DFT results

formula, case, theory, mixing enthalpy ΔH_mix with respect to InGaSe2 and InGaTe2 in the same 2D structure [meV atom⁻¹]
InGaTeSe, two-dimensional crystal, DFT-r2SCAN, 10.39
In2Ga2TeSe3, sheet, DFT-r2SCAN, -3.729